{"formula": "NH2- and NH-covered beta-phase Si3N4(0001) (6.0 and 6.0 per nm², respectively)", "case": "N atom (in Cl2H2NZr; bonded to 2 H and Zr) of the adsorbed product of the step N-ZrCl3* + NH3 → N-ZrCl2(NH2)* + HCl (earlier: ZrCl4 binds at N-H and loses Cl as HCl), adsorption density 0.67 nm⁻²", "xc": "r2SCAN ΔSCF on r2SCAN+rVV10 geometries", "remark": "its lab check passed, but had no case like this; the product may have lower forms", "core-level N 1s binding energy (from the vacuum level of the adsorbate-free surface, calibrated to one measured line) [eV]": 400.88, "core-level N 1s binding-energy shift (relative to the substrate's own line) [eV]": 0.46, "initial-state part of the N 1s shift (relative to the substrate's own line) [eV]": -0.03, "final-state (screening) part of the N 1s shift (relative to the substrate's own line) [eV]": 0.49}
{"formula": "amorphous In-Ga-Zn oxide (In:Ga:Zn = 4:2:3)", "case": "In atom (neighbours O at 2.15, 2.17, 2.18, 2.20, 2.22 and 2.25 Å; nearest metal Zn at 2.98 Å; 4.58 Å from the defect) at interstitial H (charge 0; as H on metal; nearest metals Zn at 1.8 Å, Ga at 2.6 Å, Zn at 2.8 Å, In at 2.8 Å and In at 3.1 Å)", "xc": "DFT-r2SCAN", "remark": "a learned potential made the glass; the structure isn't a minimum in HSE06; this form is never the stable one in HSE06", "net s spin on the atom (in its PAW sphere) [electrons]": 0.002, "net p spin on the atom (in its PAW sphere) [electrons]": 0.004, "net d spin on the atom (in its PAW sphere) [electrons]": 0.002}
{"formula": "clean Si(100)-p(2×2) with buckled dimers", "case": "Cl atom (bonded to In) of intact adsorbed InCl3, adsorption density 0.85 nm⁻²", "xc": "HSE06 ΔSCF on r2SCAN+rVV10 geometries", "remark": "not checked against measurements; partly dissociated, with a bond stretched by over 18%; at best metastable, as a reacted form is lower; a charge-transfer final state, so the main line may lie higher", "core-level Cl 2p3/2 binding-energy shift (relative to Cl bonded to In in gaseous InCl3) [eV]": -3.04}
{"formula": "the reaction MoCp(CO)2(NO)* → MoCp(CO)2* + NO* on Mo(110) precovered with 11.4 H per nm²", "case": "1.75 nm² cell", "xc": "harmonic transition-state theory on r2SCAN+rVV10//rev-vdW-DF2", "remark": "the same calculation in rev-vdW-DF2 missed its lab check on clean surfaces' barriers; only an estimate, as no saddle converged; may be too fast, as any rise to the separated fragments isn't counted", "log10 of the reaction probability per collision from the gas (300 °C, if the layer doesn't block it)": 0.0}
{"formula": "aqueous cleavage of the In-O bond of [In(OH)3-OSi(OH)3]⁻ (a cluster model of a silicate of In) by F⁻", "case": "alternative path (not the lowest found) with the incoming ligand adding to the metal first, 3 extra explicit waters, 1 M etchant", "xc": "r2SCAN-D4/SMD//B3LYP-D4", "remark": "this method missed its lab check; continuum solvation is poor at so high a charge; the metal has fewer neighbors than in many solids, so may react far more easily than its film; the metal may hold too few waters; ωB97M-V's barriers on metals are below measured ones; forms with a further bridge, which can be much lower, were left out", "Gibbs energy barrier at 25 °C (largest rise from the reactants or any minimum reached first) [kJ/mol]": 24.4}
{"formula": "W(110), with half a layer of O in threefold hollows (2×1)", "case": "etch step *W + *OH + HCl(g) → *W-Cl + H2O(g) (HCl turning OH into H2O; once the site has reacted with 1 HCl), lateral cell area of 1.13 nm²", "xc": "rev-vdW-DF2//r2SCAN+rVV10", "remark": "not checked against measurements; a better way to the gas may need less; a lower path may exist", "overall barrier (largest rise from any state to a later one, desorption included) [eV]": 0.59}
{"formula": "one added water molecule (whole or as two hydroxyls) in amorphous In-Zn oxide (In:Zn = 1:1)", "case": "charge 0, as two hydroxyls, with O bonded to Zn at 1.99 Å, Zn at 2.10 Å, In at 2.30 Å, and O bonded to In at 2.15 Å, In at 2.23 Å", "xc": "DFT-r2SCAN", "remark": "a learned potential made the glass", "highest harmonic wavenumber of the defect's atoms, with the host held [cm-1]": 3656, "mean Bader charge of that O [e]": -1.27}
{"formula": "amorphous multicomponent oxide with In, Ga and Zn cations in a mole ratio of 2:3:1", "case": "Ga atom (bonded to 4 O at 1.79 to 1.88 Å) (the lower in coupling of 2 such), quenched, defect-free, sample ID 2", "xc": "LAK on r2SCAN geometries", "remark": "such values missed their lab check; a learned potential made the glass", "quadrupole coupling C_Q of ⁷¹Ga [MHz]": -23.2}
{"formula": "InGaZnO4 (amorphous)", "case": "Ga atom (bonded to 5 O; 2.97 Å from the defect) at interstitial H (charge -1; as a hydroxyl; nearest metals Ga at 2.4 Å, Ga at 2.6 Å, Zn at 2.9 Å, In at 2.9 Å and Zn at 3.0 Å)", "xc": "DFT-r2SCAN", "remark": "such values missed their lab check; a learned potential made the glass; it may ionize in a larger cell; metals trap two of the electrons, and in HSE06 such forms are almost never as stable as charge +1; includes a lasting rearrangement of the glass; the sign means little, as η is near 1", "quadrupole coupling C_Q of ⁷¹Ga [MHz]": 17.2, "field-gradient asymmetry η": 0.98}
{"formula": "gas-phase reaction PCl3 + NH3 → PCl2(NH2) + HCl", "xc": "r2SCAN-D4//PBE0-D3(BJ)", "remark": "not checked against measurements; the barrier from the reactants' complex may be much higher", "activation enthalpy at 298 K (one step, from separated reactants) [kJ/mol]": 26.9}
{"formula": "bare monoclinic ZrO2(-111)", "case": "surface O atom (bonded to 2 Zr, and to W of the adsorbate; 0.1 Å above the adsorbate-free surface's top heavy atom) beside reacted WF6 (split into F5W (on O and Zr) and F (on Zr)), coverage 0.75 per nm²", "xc": "r2SCAN ΔSCF on r2SCAN+rVV10 geometries", "remark": "its lab check passed, but had no case like this; other products may be lower", "core-level O 1s binding energy (from the vacuum level of the adsorbate-free surface, calibrated to one measured line) [eV]": 535.59, "core-level O 1s binding-energy shift (relative to the substrate's own line) [eV]": 0.44, "initial-state part of the O 1s shift (relative to the substrate's own line) [eV]": 0.21, "final-state (screening) part of the O 1s shift (relative to the substrate's own line) [eV]": 0.23}
{"formula": "W native oxide, modeled as a-WO3 with 4.1 OH/nm²", "case": "reaction OH* + aniline → NHPh* + H2O, cell footprint 1.46 nm², gas pressure set to 10 Pa", "xc": "transition-state theory on optB88-vdW//r2SCAN+rVV10", "remark": "r2SCAN+rVV10 missed its lab check on sticking probabilities; an upper limit; from a constrained structure, not a true saddle; one patch of a glass that a learned potential made; with estimated vibrations", "log10 of the net rate per site in s⁻¹, ignoring competing reactions (150 °C)": -9.0, "log10 of the net rate per site in s⁻¹, ignoring competing reactions (250 °C)": -7.3, "log10 of the net rate per site in s⁻¹, ignoring competing reactions (350 °C)": -6.2, "log10 of the net rate per site in s⁻¹, ignoring competing reactions (450 °C)": -5.4}
{"formula": "MgO", "case": "missing magnesium atom, charge -2, atom: Mg with 6 O at 1.98 to 2.12 Å, 4.2 Å from the defect", "xc": "HSE06 ΔSCF on r2SCAN geometries", "remark": "such values missed their lab check, which had only other elements; the frozen core may make Mg's shifts 10 to 20% too large", "core-level Mg 2p binding-energy shift (relative to the perfect crystal) [eV]": -0.96}
{"formula": "wurtzite Al0.75Sc0.25N alloyed with Y at 16.7% of the cation sites", "case": "(0001)-oriented film at -1% biaxial strain, single Al28Sc12Y8N48 special quasirandom structure", "xc": "HSE06 on r2SCAN+rVV10 geometries", "remark": "this method missed its lab check", "computed band gap (counting any defect levels) [eV]": 4.22}
{"formula": "Ge", "case": "substitutional titanium dopant, most stable configuration of each charge state", "experiment": "Ge (Fd-3m): defect level above the valence band = 0.028 eV (for Ti, single acceptor, 0/-, substitutional, corrected for Poole-Frenkel effect, DLTS)", "xc": "DD-r2SCAN", "transition level above valence band (0/-1) [eV]": 0.42, "pressure coefficient of the transition level's height above the valence band (0/-1) [meV/GPa]": 11, "pressure coefficient of the transition level's depth below the conduction band (0/-1) [meV/GPa]": 38}
{"formula": "hydroxylated bixbyite In2O3(111), with 3.4 bridging OH per nm²", "case": "band of the skeletal bend at Si bonded to three C and O (mixed with the skeletal bend at In bonded to six O; antisymmetric In-O stretch of O bonded to two In and Si; the higher in wavenumber of 2 such; one mode per cell) at the reacting site after the step O-H* + SiMe3(NMe2) → O-SiMe3* + HNMe2, 1.8 nm² cell", "xc": "DFT-PBEsol", "remark": "such values missed their lab check in r2SCAN+rVV10; the product may have lower forms; less sure, as it couples to atoms that were held", "harmonic wavenumber [cm-1]": 362}
{"formula": "gas-phase reaction Zn(NEt2)2 + H2S → Zn(NEt2)(SH) + HNEt2", "xc": "ωB97M(2)//PBE0-D3(BJ)", "remark": "not checked against measurements", "reaction enthalpy at 298 K [kJ/mol]": -69.4}
{"formula": "AlN", "case": "nitrogen self-interstitial, charge -2, spin 1/2, about Cs symmetry, nucleus: Al with 4 N at 1.77 to 1.90 Å, 3.1 Å from the atom with the most spin", "xc": "DD-PBE0 on HSE06 geometries", "remark": "this charge is never the stable one; the isotropic part lacks core polarization", "isotropic ²⁷Al hyperfine coupling a [MHz]": -11.9, "axial ²⁷Al hyperfine coupling b (A∥ = a + 2b) [MHz]": 1.17}
{"formula": "aqueous-phase reaction Si(C2H4NO2)(OH)3 + H2O → Si(C2H4NO2)(OH)4⁻ + H⁺", "case": "ligand, in any protonation state: glycinate", "xc": "r2SCAN-D4/SMD//B3LYP-D4 with 12 explicit outer waters", "remark": "the same calculation in ωB97M-V/SMD missed its lab check; the method's mean absolute error on like measurements is 2.6 log units", "pKa at 25 °C": 6.4}
{"formula": "a 2-atom Rh cluster on bare Si0.5Ge0.5(100), with buckled dimers (p(2×2))", "case": "lowest form found, including any reaction with the surface", "xc": "rev-vdW-DF2", "remark": "the same calculation in r2SCAN+rVV10 missed its lab check; an atom lies within the surface; it reacts with the surface, and a lower structure may well be missing", "energy per atom relative to the bulk metal [eV]": 0.41, "binding energy per atom against free atoms (positive if bound) [eV]": 5.70}
{"formula": "amorphous multicomponent oxide with In, Ga and Zn cations in a mole ratio of 3:1:2", "case": "Zn atom (bonded to 4 O at 1.94 to 2.08 Å), quenched, defect-free, sample ID 1", "xc": "r2SCAN with semicore states", "remark": "such values missed their lab check; a learned potential made the glass", "quadrupole coupling C_Q of ⁶⁷Zn [MHz]": 17.4}
{"formula": "electron-induced dipolar dissociation of gaseous GeCl2I2 into I⁻ and GeCl2I⁺", "xc": "ωB97M-V//ωB97X-D3(BJ)", "remark": "not checked against measurements", "thermochemical threshold energy at 0 K [eV]": 7.56}
{"formula": "argutite (GeO2)", "case": "indium substituting for germanium, defect charge -1, conc. 1E20 cm-3, temp. 300 K, relaxation-time approx., w/o free-carrier scattering", "xc": "HSE06 (partly with r2SCAN force constants) + T-matrix and Boltzmann transport", "remark": "the same calculation in r2SCAN missed its lab check on dopants that give free carriers; the defect's scattering is probably a little low", "phonon frequency (below which 50% of the heat is carried) [THz]": 3.8, "phonon mean free path (below which 50% of the heat is carried) [nm]": 65}
{"formula": "Si–O bond-breaking reaction of the H2F3⁻ anion with the silylated oxide or low-κ film model cluster Si(CH3)3-OSi(OH)3 in water", "case": "with 3 extra water molecules treated explicitly, 1 mol L⁻¹ etchant, direct pathway involving no adduct", "xc": "ωB97M-V/SMD//B3LYP-D4", "remark": "this method missed its lab check", "gas-phase electronic part of the Gibbs energy barrier at 25 °C [kJ/mol]": -43.1, "continuum solvation part of the Gibbs energy barrier at 25 °C [kJ/mol]": 50.6, "zero-point part of the Gibbs energy barrier at 25 °C [kJ/mol]": 8.5, "thermal enthalpy part of the Gibbs energy barrier at 25 °C [kJ/mol]": -1.5, "entropic (-TΔS) part of the Gibbs energy barrier at 25 °C [kJ/mol]": 61.2}
{"formula": "the gas-phase dissociative electron attachment e⁻ + Ag(CNMe) → Ag⁻ + CNMe", "case": "CNMe: methyl isocyanide", "xc": "PBE0-D3(BJ)//ωB97X-D3(BJ)", "remark": "not checked against measurements", "thermochemical threshold energy at 0 K [eV]": -0.81}
{"formula": "GaSb", "case": "boron substituting for gallium, electrically neutral", "xc": "DFT-HSE06", "on-site force constant of B (in any direction) [eV/Å²]": 8.9}
{"formula": "gas-phase dissociation AlMe(NH2) → Al(NH2) + CH3", "xc": "CCSD(T)//ωB97X-D3(BJ)", "remark": "not checked against measurements", "bond dissociation energy at 0 K [eV]": 1.62}
{"formula": "formation of cyclo[CCCCH(O)CH]* and H* from cyclo[CCCH(O)CHCH]* on the Ru(10-15) facet", "xc": "harmonic transition-state theory on r2SCAN+rVV10//rev-vdW-DF2", "remark": "the same calculation in rev-vdW-DF2 missed its lab check on barriers", "log10 of the forward rate constant in s⁻¹ (200 °C)": 6.5, "log10 of the forward rate constant in s⁻¹ (300 °C)": 7.7, "log10 of the forward rate constant in s⁻¹ (400 °C)": 8.6, "log10 of the backward rate constant in s⁻¹ (300 °C, per site at unit coverages)": 6.3}
{"formula": "gaseous SiCl3(dmae)", "case": "name: trichloro(2-dimethylaminoethoxy)silane", "xc": "binary-encounter-Bethe (BEB) theory on Hartree-Fock orbitals with an ωB97M-V threshold", "remark": "not checked against measurements", "peak total electron-impact ionization cross section [Å²]": 24.8, "electron energy at the peak of the ionization cross section [eV]": 77}
{"formula": "AlRu", "sg": "Pm-3m, cubic", "case": "freestanding (110) thin film (t = 2.32 nm), 11 monolayers", "xc": "PBEsol on rescaled r2SCAN geometries", "remark": "functionals differ widely on its moments", "density of states at the Fermi level [states/(eV atom)]": 0.806}
{"formula": "GaN", "case": "antisite gallium on the nitrogen sublattice, charge 0, spin 1, about C3v symmetry, nucleus: Ga with 3 N at 1.92 to 1.94 Å and 1 Ga at 2.30 Å, 2.3 Å from the atom with the most spin, mean of 3 alike", "xc": "DD-PBE0 on HSE06 geometries", "quadrupole coupling eQVzz/h of ⁶⁹Ga [MHz]": 18.9, "net spin on the atom (in its Voronoi cell) [electrons]": 0.191}
{"formula": "an isolated pair of neutral Tl and Pb atoms", "case": "lowest electronic state found, head-on collision, by centre-of-mass energy", "xc": "scalar-relativistic r2SCAN", "remark": "not checked against measurements", "distance of closest approach (at 300 eV) [Å]": 1.081, "distance of closest approach (at 1000 eV) [Å]": 0.819, "distance of closest approach (at 3000 eV) [Å]": 0.611}